Simulation summary

Within RPBE//rev-vdW-DF2, the reaction Ru(PhEt)* + O* → Ru(cyclo[C(CHCH3)CHCHCHCHCH])* + OH* on Ru(10-11) (PhEt: ethylbenzene) (remark: this method puts whole depositions too far uphill) is found to have a reaction energy with each species adsorbed separately of 0.57 eV.
the reaction Mo((CH3)3CN)2(C2H4)Cl* → Mo((CH3)3CN)2Cl* + C2H4* on Mo(110) was studied in RPBE//rev-vdW-DF2 (remark: this method puts whole depositions too far uphill), where its reaction energy with each species adsorbed separately equals -0.36 eV.